Compound; Space group; System; Theory; Work function φ [eV]; lab value
FeSi-type chromium monosilicide; -; (110) facet, a half layer of Si termination above Si and CrSi; r2SCAN; 4.73; CrSi (P213): work function = 3.47 eV (298 K)
Ba3Bi4O12; Im-3m; (110) surface, ending in half a plane of Ba2Bi2 over O; r2SCAN; 5.58; -
scandium trialuminide; R-3m, no. 166; (01-12) facet, Al termination above Sc; r2SCAN; 4.19; -
HfNb2C3; P-3m1; (0001) surface, ending in half a plane of Hf over C; r2SCAN; 3.47; -
Fe3MnSi8; P4/mmm, no. 123; (001) facet, Si termination above Fe, Si, Si, Fe, Si, Si and Fe; r2SCAN; 4.93; -
CoHfSi; Pnma, no. 62; (001) facet, Hf termination above Si; r2SCAN; 3.44; -
BeMgSi2P4; I-4, no. 82; (101) facet, a half layer of Mg termination above P and Be; r2SCAN; 4.46; -
Ga3Nb5; I4/mcm, no. 140; (110) facet, a half layer of Ga termination above 2 Nb; r2SCAN; 4.23; -
Co2GdSi2; I4/mmm, no. 139; (001) facet, Gd termination above Si; r2SCAN; 2.85; -
Zn6Sm2Ge3; P-62m, no. 189; (0001) facet, Sm2Zn3 termination above Zn3Ge3; r2SCAN; 3.70; -
DyAsTe; Pnma, no. 62; (102) facet, As termination above Te; r2SCAN; 4.50; -
TiSc4N5; I4/mmm, no. 139; (001) facet, ScN termination above TiN; r2SCAN; 2.12; -
ordered Ge0.125Si0.875; P-43m, no. 215; (110) facet, GeSi3 termination above 4 Si; r2SCAN; 5.13; -
B2 MnNi; Pm-3m; (111) surface, ending in Mn over Ni; r2SCAN; 3.88; -
Zr3Fe3GaGe2; P-62m; (0001) surface, ending in Fe3Ge2 over Zr3Ga; r2SCAN; 4.42; -
MnZrSi2; Immm, no. 71; (011) facet, a half layer of Si termination above Mn; r2SCAN; 4.32; -
AlGeTe3; P-31m; (10-11) surface, ending in Te over Ge; r2SCAN+rVV10; 4.86; -
CrB-type HfAl; Cmcm; (001) surface, ending in HfAl over HfAl; r2SCAN; 3.94; -
InPd2Y2; P4/mbm, no. 127; (110) facet, Pd termination above Y2Pd2; r2SCAN; 3.98; -
AlGaMn; P42/mmc, no. 131; (001) facet, Mn termination above GaAl; r2SCAN; 3.96; -
Co3S4; Fd-3m; (100) surface, ending in half a plane of Co over 2 S; r2SCAN; 5.37; -
Co2VAl; Fm-3m; (100) surface, ending in half a plane of Co over VAl; r2SCAN; 4.30; -
WB4; P63/mmc; (10-11) surface, ending in B over 2 B; r2SCAN; 5.11; -
Co2MoB4; Immm, no. 71; (112) facet, B termination above CoB; r2SCAN; 5.00; -